[GW (G0W0 from PBE)] ZnCd2S2Se [P3m1]: calculated lowest direct bandgap = 1.259 eV
[GW (G0W0 from PBE)] anatase-type tin(IV) oxide [I4_1/amd], uniaxial strain ∥ [001]: +3%, transverse dimensions constant: calculated lowest direct bandgap = 3.360 eV; vs expt.: unstrained SnO2 (P42/mnm): band gap 3.5 eV (approximate)
[PBE0@PBE] Zr2BaSrO6 [P4/mmm], +1.5% uniaxial strain parallel to [100]: calculated lowest direct bandgap = 6.083 eV
[GFN1-xTB (tight binding)] SnSi5C6 [P3m1], -3% uniaxial strain along [1-100]: calculated lowest direct bandgap = 2.524 eV
[PBEsol0] Cd3SSeTe [P3m1], biaxial ε∥ = +3%, (0001) plane: calculated lowest direct bandgap = 1.270 eV
[HSE06@PBE] InBN2 [R-3m]: calculated lowest direct bandgap = 1.646 eV
[GW (G0W0 from PBE)] AlGaScN3 [P3m1]: calculated lowest direct bandgap = 3.206 eV
[GGA-PBEsol] TaN [I41md], -1% biaxial strain in the (001) plane: calculated lowest direct bandgap = 0.968 eV